Computed values

Compound & Case & Method & Remark & Seebeck coefficient S at T = 300 K and doping concentration 1e+21 cm⁻³ [μV K⁻¹] \\
\hline
TiP-type HfAs & free holes & r²SCAN+SOC & The undoped crystal's own electrons and holes change the coefficient by 10 μV/K or more up to 10²¹ per cm³ at 300 K, up to 10²¹ at 600 K and up to 10²¹ at 900 K, and the second set's often at heavier doping and lower temperature too. Those values, of which some even have their sign reversed, hang on the overlap, and on giving electrons and holes the same relaxation time. r2SCAN can close a real gap. HSE06 gives these bands no gap & -6 \\